Computed values

PBE0-D3(BJ)//ωB97X-D3(BJ) run on gas-phase dissociative electron attachment e⁻ + BHEt → BH⁻ + C2H5 (remark: not checked against measurements) finished: 0 K thermochemical limit for the reaction = 3.32 eV
DFT-HSE06 run on alpha-quartz silica, C_Si–V_Si pair, charge -3, spin 1/2, about C1 symmetry, nucleus: Si with 4 O at 1.58 to 1.65 Å, 3.59 Å from the atom with the most spin (remark: HSE06, which gave the structure, may spread the hole too far; the isotropic part lacks core polarization) finished: weakest principal silicon-29 hyperfine coupling = -15.9 MHz, intermediate-magnitude principal value of the ²⁹Si hyperfine tensor = -16.5 MHz, ²⁹Si HF tensor principal value Aii (largest in magnitude) = -30.5 MHz
DFT-HSE06 run on intralayer Se interstitial in free-standing monolayer Janus 2H-WSSe (remark: the same atoms are lower as another defect; such values missed their lab check) finished: acceptor ionization energy (−1/0) = 2.32 eV, transition level ε(−1/0) measured down from the CBM = -0.08 eV, Fermi-level position of the 0/-1 charge-state transition, with the vacuum level as zero = -3.50 eV, transition level ε(−2/−1) measured from the VBM = 2.57 eV, transition level ε(−2/−1) measured down from the CBM = -0.33 eV, Fermi-level position of the -1/-2 charge-state transition, with the vacuum level as zero = -3.24 eV
DFT-r2SCAN run on wurtzite-structure GaN with 16.7% of its cation sites occupied by La, (0001) film at +2% biaxial strain, one quasi-random Ga40La8N48 cell, lowest unconstrained path found for polarization reversal in 48 formula units (remark: not checked against measurements) finished: switching barrier Eb = 56.9 meV per formula unit
DFT-r2SCAN run on a-In–Ga–Zn–O with cation ratio In:Ga:Zn = 4:2:3, In atom (bonded to 5 O at 2.04 to 2.20 Å), defect-free, quenched sample 1 (remark: such values missed their lab check, which had only other elements; a learned potential made the glass) finished: indium-115 quadrupolar coupling C_Q = -130 MHz, EFG tensor asymmetry = 0.61
ωB97X-D3(BJ) run on gaseous InOCl, name: chlorooxoindium finished: distance between In and O = 1.821 angstrom, distance between In and Cl = 2.254 angstrom, angle between the In–Cl and In–O bonds = 180 degrees
HSE06 on r2SCAN geometries run on reduced-density amorphous InGaZnO4 (ρ = 5.53 g cm⁻³), Ga atom (bonded to 4 O; 2.51 Å from the defect) at interstitial H (charge +1; as a hydroxyl; nearest metals Zn at 2.4 Å, Ga at 2.5 Å, Ga at 2.5 Å, In at 2.6 Å and In at 3.0 Å) (remark: such values missed their lab check; a learned potential made the glass) finished: gallium-71 quadrupolar coupling C_Q = -28.3 MHz
r2SCAN+rVV10 run on Cd-substituted polar orthorhombic Hf0.5Zr0.5O2 with Cd on 6.25% of cation sites and 3.12% of the O sites vacant to compensate it, stress-free, one quasi-random Hf15Zr15Cd2O62 cell finished: density (ρ) = 8.094 g/cm^3, effective polar phonon frequency ω_eff = 304 cm-1
DFT-HSE06 run on silicon (Si), Al_Si–N_Si pair, in its lowest form at each charge finished: acceptor ionization energy (−1/0) = 1.09 eV, pressure coefficient of the (0/-1) charge transition level with respect to the valence band edge = 52 meV/GPa, d[EC − ε(0/-1)]/dP = -69 meV/GPa
RPBE-D3//r2SCAN+rVV10 run on acetic acid adsorbed on hydroxylated monoclinic HfO2(-111), with 2.3 terminal OH, 2.3 bridging OH and 2.3 H2O per nm², coverage 0.76 per nm², intact (remark: not checked against measurements; at best metastable, as a reacted form is lower in r2SCAN+rVV10) finished: energy of adsorption, negative when adsorption is favorable = -1.12 eV
RPBE + harmonic transition-state theory on rescaled r2SCAN geometries and vibrations run on excess chlorine atom in a-MoN, mean over cells, no tunneling (remark: not checked against measurements; a site's energy may be too low, if the glass itself settled; a most stable site has a host atom moved to another place, and a lower one may have been missed; mostly host atoms move at a saddle, so the prefactor is poor; the glass itself settled at a site, which makes this unsure; leaves out a cell with no converged saddle; for H in metallic glasses such barriers are mostly above the measured ones; a learned potential made the glass; may be off by several orders of magnitude) finished: decimal logarithm of diffusivity D in m²·s⁻¹ at T = 25 °C = -77.3, decimal logarithm of diffusivity D in m²·s⁻¹ at T = 100 °C = -63.2, decimal logarithm of diffusivity D in m²·s⁻¹ at T = 400 °C = -38.4
r2SCAN molecular dynamics run on clean W(100) surface, one impact of a neutral 8 eV He atom, incident along the normal, on a line that passes 1.41 Å from W at the top and 1.74 Å from W at the top, slab at 0 K, depths below the host's highest atom, negative above it (remark: the total energy wasn't well conserved; one trajectory, not a mean) finished: kinetic energy (KE) of the bombarding particle after 0.7 fs = 7.95 eV, kinetic energy (KE) of the bombarding particle after 4 fs = 8.01 eV, kinetic energy (KE) of the bombarding particle after 7.3 fs = 7.66 eV, kinetic energy (KE) of the bombarding particle after 10.8 fs = 6.76 eV, kinetic energy (KE) of the bombarding particle after 14.6 fs = 4.37 eV, kinetic energy (KE) of the bombarding particle after 19.7 fs = 2.66 eV
rev-vdW-DF2 run on cyclo-C(C)CCHCHCH adsorption structure on Ir(111) (remark: this method missed its lab check) finished: formation energy relative to CH4(g) and H2(g) = 6.56 eV
PBEsol + Landauer transport run on interface between bcc tantalum (110) and fcc copper (111), listed from the bottom up, matched at 10:14 surface cells, strained by up to 1.6%, each crystal's close-packed rows turned from the last one's by 9° (remark: the same calculation in r2SCAN missed its lab check; an idealized interface) finished: ASR (area-specific resistance) = 0.807 fΩ m², mean reflection coefficient for electrons arriving from the bottom Ta layer = 63.2 %, mean reflection coefficient for electrons arriving from the top Cu layer = 41.7 %, Landauer conductance per unit cross-sectional area = 0.6498 ×10¹⁵ S/m²
DLPNO-CCSD(T)/CBS//B3LYP-D4 plus ωB97M-V/SMD solvation run on aqueous-phase reaction in which H2O2 oxidizes the Ge-H bond of a GeH(SiH3)F-H cluster used to model SiGe, 3 further explicit waters, etchant at 1 mol/L, multistep oxidation (remark: this method missed its lab check; in ωB97M-V/SMD it lies below a neighboring minimum, so is no barrier from that side) finished: Gibbs free energy of the first transition state (Ge-O bond formation and 2 H transfers) relative to the separated reactants at 25 °C = 83.7 kJ mol⁻¹
scalar-relativistic r2SCAN run on isolated neutral V–I atom pair, lowest electronic state found finished: energy of the next electron configuration found above the lowest at 0.35 Å separation = 0.94 eV, energy of the next electron configuration found above the lowest at 0.6 Å separation = 0.39 eV, energy of the next electron configuration found above the lowest at 0.7 Å separation = 0.64 eV, energy of the next electron configuration found above the lowest at 1 Å separation = 0.66 eV, energy of the next electron configuration found above the lowest at 1.1 Å separation = 0.92 eV, energy of the next electron configuration found above the lowest at 1.2 Å separation = 0.44 eV
PBE0-D3(BJ)//ωB97X-D3(BJ) run on dissociative attachment process e + PHCl → Cl + PH⁻ in the gas phase (remark: not checked against measurements) finished: 0 K thermochemical limit for the reaction = 2.42 eV
ωB97X-D3(BJ) run on protolytic elimination of CH3CHCH2 from Rh(CH2CHCH2)3 + HCl to form Rh(CH2CHCH2)2Cl in the gas phase finished: Rh-Cl distance (new bond, first product) = 2.34 angstrom, Mayer bond order between the newly bonded Rh and Cl atoms in the first product = 0.78, charge on Rh in the first product from Hirshfeld population analysis = 0.38 e, new H–C bond length in the second product = 1.10 angstrom, Mayer bond order between the newly bonded H and C atoms in the second product = 0.96
r2SCAN+rVV10//rev-vdW-DF2 run on atomic I adsorbed on Al-terminated Al3Ta(110) (remark: the same calculation in rev-vdW-DF2 missed its lab check on binding energies) finished: ΔG_ads (harmonic approximation, 200 °C, 10 Pa) = -1.93 eV, ΔG_ads (harmonic approximation, 300 °C, 10 Pa) = -1.73 eV, ΔG_ads (harmonic approximation, 400 °C, 10 Pa) = -1.53 eV
DFT-HSE06 run on an O vacancy near the interface of amorphous Al2O3 on amorphous InGaZnO4, 1.2 Å into the amorphous Al2O3 from interface 1, at a site bonded to 2 Al + 1 Ga (remark: one site in one model; one charge is only metastable; includes a wider rearrangement of the stack; not converged with the cell's size; a lower structure may be missing; this method missed its lab check) finished: ε(+2/0) − E_VBM, a-Al2O3 = 2.87 eV, depth of the (+2/0) defect level below the conduction band edge of amorphous Al2O3 = 2.56 eV
LC-ωPBE-D3(BJ)/SMD//B3LYP-D4 run on aqueous cleavage of the Si-O bond of Si(OH)-O at a corner of the prism Si6O9, on the edge between its two triangles, whose other corners bear H (a cluster model of SiO2) by water (helped by H3PO4), 3 further explicit waters, etchant at 1 mol/L, associative path (remark: this method missed its lab check; the change with temperature is unreliable) finished: base-10 logarithm of the per-bond Eyring rate in s⁻¹ at 80 °C and an etchant concentration of 1 mol L⁻¹ = -3.4, base-10 logarithm of the per-bond Eyring rate in s⁻¹ at 160 °C and an etchant concentration of 1 mol L⁻¹ = -2.6
HSE06 on r2SCAN+rVV10 geometries run on orthorhombic Pca2_1 HfO2:Zr with Zr on 50% of cation sites and the dopants put into adjacent cation planes in turn, the planes normal to the polar phase's c axis, stress-free, Hf16Zr16O64 cell, lowest unconstrained path found for polarization reversal in 32 formula units finished: calculated band gap (at the transition state) = 5.70 eV
DFT-r2SCAN run on hydrogen interstitial (H_i) in a-In-Ga-Zn-O with In:Ga:Zn = 1:1:2, mean over O sites bonded to 3 In + 1 Zn (remark: a learned potential made the glass; not checked against measurements) finished: energy relative to the mean O site, charge state +1 = 0.14 eV
transition-state theory on rev-vdW-DF2//r2SCAN+rVV10 run on (2×1) oxygen-covered Mo(110) surface (½ ML in threefold sites), reaction Hf(NMe2)4 → C8H23HfN4* + H* (by C-H scission, on the surface's metal atoms; Hf(NMe2)4 = tetrakis(dimethylamido)hafnium), 1.12 nm² cell, gas at 10 Pa (remark: this method missed its lab check on sticking probabilities; a lower path may exist; assumes that the H is carried off; crowded by its periodic images; other bonds change too; the adsorbed molecule has a nearly broken bond; with estimated vibrations) finished: log10(r_net / s⁻¹) per site at 150 °C, competing reactions neglected = 3.6, log10(r_net / s⁻¹) per site at 250 °C, competing reactions neglected = 4.1, log10(r_net / s⁻¹) per site at 350 °C, competing reactions neglected = 4.0, log10(r_net / s⁻¹) per site at 450 °C, competing reactions neglected = 4.0